First-principles data

With MACE-MPA-0 (machine-learned potential), we obtain for Ge1 S7 Se1 Sn3 in R3m a ΔH<sub>f</sub> of -0.33 eV atom⁻¹.

Calculations on Ca8Cu in Fm-3m with PBEsol yield a ΔH<sub>f</sub> of 0.01 eV atom⁻¹.

With rev-vdW-DF2, we obtain for Ir2 Mg2 Sc1 Ti1 Zn2 in P-4m2 a mean atomic volume of 15.8 Å3/atom.

With PBEsol, we obtain for the yttrium scandium aluminum nitride YSc<sub>2</sub>Al<sub>2</sub>N<sub>5</sub> in C2/m ((001) plane strained biaxially by -0.5%) a calculated smallest direct gap of 1.098 eV.

With PET-OMAD-S (machine-learned potential), we obtain for Al7 In1 N2 Sb6 in Pmm2 a ΔH<sub>f</sub> of -0.05 eV atom⁻¹.

Calculations on Na2 S1 Si1 Te2 in I4mm with PBEsol yield a ΔH<sub>f</sub> of -0.51 eV atom⁻¹.

With HSE06, we obtain for TaTiW<sub>2</sub> intermetallic in P4<sub>2</sub>/mmc a calculated bandgap of 0.00 eV.

Calculations on F1 H1 Mg1 in P4/nmm with PBEsol+D3 yield a mean atomic volume of 9.4 Å3/atom.